We ran rev-vdW-DF2//r2SCAN+rVV10 on the reaction [C2H2N3]* + Ru(EtCp)2 → EtCp* + [C2H2N3]Ru(EtCp) (Ru(EtCp)2 = bis(ethylcyclopentadienyl)ruthenium) at a full inhibitor layer of 1,2,4-triazole (bound by triazole + OH* → C2H2N3* + H2O; 3.4 per nm²) on amorphous SiO2 with 4.1 OH per nm² (1.45 nm² cell) (remark: not checked against measurements; one patch of a glass that a learned potential made; the slab has a lower form) and found that its reaction energy from the separated reactants to the separated products is 2.24 eV. We ran r2SCAN-D4 on a saddle from the learned potential OrbMol-v2 on the formation of SiH2N(CH3)2 and HCl from SiH3N(CH3)2 and a free Cl atom via gas-phase abstraction (remark: not checked against measurements; DFT didn't confirm this saddle) and found that its saddle-point electronic energy relative to the reactant asymptote on the doublet potential energy surface is -2.6 kJ mol⁻¹. When solid W(C2H4)2(CO)4 (molecular crystal, space group Aea2, 2 formula units per primitive cell) is calculated with rev-vdW-DF2 (remark: this method missed its lab check on differences between like compounds; melting and decomposition are ignored; this method overstates metal-organics' vapor pressures, on average over tenfold; this functional's sublimation energies depend on the pseudopotentials), the log10 vapour pressure (Pa) at -25 °C is 0.0, the log10 vapour pressure (Pa) at 25 °C is 2.5, the log10 vapour pressure (Pa) at 75 °C is 4.4 and the temperature at which the vapour pressure of the solid reaches 1 Torr is 289 K. When the reaction tmm* → CH2C(CH)CH2* + H* on Ru(0001) (tmm: trimethylenemethane) is calculated with harmonic transition-state theory on rev-vdW-DF2 (remark: this method missed its lab check on barriers), the log10(k_1/s⁻¹), forward step, T = 200 °C is 6.4, the log10(k_1/s⁻¹), forward step, T = 300 °C is 7.6, the log10(k_1/s⁻¹), forward step, T = 400 °C is 8.4 and the log10 of the reverse reaction rate per site in s⁻¹ at unit coverages and 300 °C is 7.9. When the gas-phase dissociative electron attachment e⁻ + CHF2I → CHFI⁻ + F is calculated with r2SCAN-D4//ωB97X-D3(BJ) (remark: not checked against measurements), the 0 K thermochemical threshold energy is 3.42 eV. When an O atom (bonded to 2 In and 1 Zn at 1.88 to 2.15 Å) in amorphous In-Ga-Zn-O (In:Ga:Zn = 2:1:2) (defect-free, melt-quenched sample 1) is calculated with DFT (r2SCAN) (remark: such values missed their lab check; a learned potential made the glass), the oxygen-17 quadrupolar coupling C_Q is 5.72 MHz and the EFG tensor asymmetry is 0.48. When an O-vacancy defect with NH added, near the a-Al2O3/a-InGaZnO4 heterointerface (z = 0.2 Å into amorphous InGaZnO4, with z = 0 at interface 1) is calculated with hybrid DFT (HSE06) (remark: one site in one model; a lower structure may be missing; the passivant doesn't stay bonded at the defect; includes a wider rearrangement of the stack; not checked against measurements), the reaction energy of passivation referenced to N2 and H2 molecules (exothermic < 0), Fermi level at amorphous InGaZnO4 mid-gap is 0.30 eV and the passivation energy, NH3 in and H2 out, exothermic < 0, Fermi level at amorphous InGaZnO4 mid-gap is 1.41 eV. We ran PBEsol + Boltzmann transport on Si-terminated fluorite NiSi2(111) under a thin melt-quenched SiC layer (44 overlayer atoms per nm² in a surface cell of 151 Å², substrate cut with the next (Ni) layer 0.78 Å below its top layer, 2 samples averaged) (remark: the same calculation in r2SCAN missed its lab check on pure metals; a learned potential made the layer) and found that its drift-momentum loss fraction 1 − p on electron scattering (specular = 0) is 0.782 and its dρ/d(1/t) per surface in the thick-film limit is 22.16 μΩ cm nm.